Hg2OI (C2/c, monoclinic), +0.8% strain applied along the [100] axis; PET-MAD-S 1.6+D3(BJ) (machine-learned potential); E(ε) − E(0) 0.282 meV atom⁻¹; applied uniaxial stress (σ > 0 for tension) 0.449 GPa
Mg4As2O9 (P-3c1, trigonal), -3.6% biaxial strain in (0001), no Poisson relaxation; HSE06+D3(BJ) (remark: doubtful: it includes the strain energy of another functional's geometry); E(ε) − E(0) -16.98 meV atom⁻¹
24R-SiC (R3m), +2.4% biaxial strain in the (10-10) plane, other dimensions held; MEAM (force field); E(ε) − E(0) 19.69 meV atom⁻¹; mean in-plane normal stress in the tension-positive convention 12.11 GPa
vacancy-ordered double perovskite rubidium hexaiodopalladate, +1.5% strain applied along the [111] axis; PET-OMat-S (machine-learned potential); E(ε) − E(0) 0.381 meV atom⁻¹; applied uniaxial stress (σ > 0 for tension) 0.203 GPa
AgCuS (P4/nmm), +3.6% biaxial strain in the (100) plane, other dimensions held; PET-MAD-S 1.6 (machine-learned potential); E(ε) − E(0) 22.65 meV atom⁻¹; mean in-plane normal stress in the tension-positive convention 5.726 GPa
LaY2ScO6 (R3), +2% uniaxial strain along [11-20], other dimensions held; MACE-MPA-0 (machine-learned potential); E(ε) − E(0) 4.373 meV atom⁻¹; applied uniaxial stress (σ > 0 for tension) 4.727 GPa
Ca2ScVO6 (I4/m), -2% biaxial strain in the (001) plane; LDA; E(ε) − E(0) 9.142 meV atom⁻¹; mean in-plane normal stress in the tension-positive convention -6.957 GPa
Mg2AsO5 (Pnnm), -2% uniaxial strain along [010]; PBEsol; E(ε) − E(0) 1.414 meV atom⁻¹; applied uniaxial stress (σ > 0 for tension) -1.456 GPa